- substitutional W (for Al) at the Al3Sc(111)‖BLG coincidence interface, a single solute atom per 0.87 nm², 3:16 in-plane cell ratio, misoriented by 30°, graphene strained 1.8%/1.8%: RPBE+D4 (remark: not checked against measurements; an idealized interface, with no sites tried inside the graphene) impurity segregation energy at the most favourable site with respect to a substitutional lattice site in bulk Al3Sc (negative = exothermic) 0.14 eV
- Ti replacing Sc at the coincidence-site interface joining the (111) face of Al3Sc to the Si-terminated (111) face of 3C-SiC, 1 solute per 1.16 nm², 4:13 surface unit cell match, twist angle 13.9°, SiC strain 4.1% and 4.1%: RPBE (remark: not checked against measurements; an idealized interface, with no sites tried inside the SiC) impurity segregation energy at the most favourable site with respect to a substitutional lattice site in bulk Al3Sc (negative = exothermic) -0.73 eV
- Cl on Sc sites at the coincidence-matched interface of N-terminated wurtzite AlN(000-1) with Al3Sc(111), 1 solute per 1.16 nm², 4:13 surface unit cell match, twist angle 13.9°, AlN strain 3.2% and 3.2%: GGA-PBEsol (remark: not checked against measurements; an idealized interface, with no sites tried inside the AlN; the solute relaxes over 1 Å off that site) impurity segregation energy at the most favourable site with respect to a substitutional lattice site in bulk Al3Sc (negative = exothermic) -2.39 eV
- substitutional Cu on the Al site at the Al3Sc(111)/Ru(0001) coincidence interface, solute on the most compressed Al site, 1 solute per 0.87 nm², 3:13 surface-cell match, 16.1° rotation, Ru strained 2.7% and 2.7%: r²SCAN (remark: not checked against measurements; an idealized interface, with no sites tried inside the Ru) E_seg vs. substitutional solute in bulk Al3Sc (E_seg < 0: segregation favored) 0.37 eV